DFT results

According to ωB97M-V//ωB97X-D3(BJ), the gas-phase dissociation Ge(SiH3)3⁻ → Ge(SiH3)2 + SiH3⁻ (remark: not checked against measurements) has an energy change on dissociation at 0 K of 3.41 eV.

According to ωB97M-V//ωB97X-D3(BJ), the dissociation of ReO3H⁻ into ReO3⁻ and H in the gas phase (remark: not checked against measurements) has an energy change on dissociation at 0 K of 1.64 eV.

At the ωB97M-V//ωB97X-D3(BJ) level, the gas-phase dissociation GeI⁻ → Ge + I⁻ (remark: not checked against measurements; an atom's spin-orbit lowering may be too small) shows an energy change on dissociation at 0 K of 1.31 eV.

According to ωB97M-V//ωB97X-D3(BJ), gas-phase elimination of an atomic oxygen anion from CrOBr⁻ to leave CrBr (remark: not checked against measurements; unsure, as CCSD(T) disagrees) has an energy change on dissociation at 0 K of 5.15 eV.

At the ωB97M-V//ωB97X-D3(BJ) level, the gas-phase dissociation AlFBr⁻ → AlBr + F⁻ (remark: not checked against measurements) shows an energy change on dissociation at 0 K of 3.51 eV.

At the ωB97M-V//ωB97X-D3(BJ) level, the gas-phase dissociation GaMe2Et⁺ → GaMe2 + C2H5⁺ (remark: not checked against measurements) shows an energy change on dissociation at 0 K of 2.90 eV.

According to ωB97M-V//ωB97X-D3(BJ), the gas-phase dissociation HfOBr2⁺ → HfBr2⁺ + O (remark: not checked against measurements) has an energy change on dissociation at 0 K of 4.53 eV.

According to ωB97M-V//ωB97X-D3(BJ), the gas-phase dissociation Me2S⁺ → CH3SCH2⁺ + H (parent molecule: dimethyl sulfide) (remark: not checked against measurements) has an energy change on dissociation at 0 K of 2.34 eV.

At the ωB97M-V//ωB97X-D3(BJ) level, the gas-phase dissociation TaCl3(NMe2)⁻ → TaCl2(NMe2) + Cl⁻ (remark: not checked against measurements; a ground state's spin is unsure; spin-contaminated) shows an energy change on dissociation at 0 K of 2.11 eV.

At the ωB97M-V//ωB97X-D3(BJ) level, the gas-phase dissociation SiEtCl⁺ → SiCl⁺ + C2H5 (remark: not checked against measurements) shows an energy change on dissociation at 0 K of 1.76 eV.

According to ωB97M-V//ωB97X-D3(BJ), the gas-phase dissociation MoF5(SMe)⁺ → MoF5 + SMe⁺ (remark: not checked against measurements) has an energy change on dissociation at 0 K of 0.76 eV.

According to ωB97M-V//ωB97X-D3(BJ), the gas-phase dissociation GeCl2(NCMe)⁻ (in loosely held pieces) → GeCl2⁻ + MeCN (NCMe: acetonitrile) (remark: not checked against measurements) has an energy change on dissociation at 0 K of 0.53 eV.

According to ωB97M-V//ωB97X-D3(BJ), the gas-phase dissociation ClNO2⁻ (much stretched) → NO2⁻ + Cl (remark: not checked against measurements) has an energy change on dissociation at 0 K of 1.74 eV.

According to ωB97M-V//ωB97X-D3(BJ), the dissociation of TiH2Cl2⁻ into TiH2Cl⁻ and Cl in the gas phase (remark: not checked against measurements; unsure, as CCSD(T) disagrees) has an energy change on dissociation at 0 K of 5.04 eV.

At the ωB97M-V//ωB97X-D3(BJ) level, the SiH3SiH + SiH3⁺ product channel in the gas-phase dissociation of SiH(SiH3)2⁺ (remark: not checked against measurements) shows an energy change on dissociation at 0 K of 3.17 eV.

At the ωB97M-V//ωB97X-D3(BJ) level, the NO⁻ + Co(CO)3 fragmentation channel of gas-phase Co(CO)3(NO)⁻ (remark: not checked against measurements; spin-contaminated) shows an energy change on dissociation at 0 K of 2.59 eV.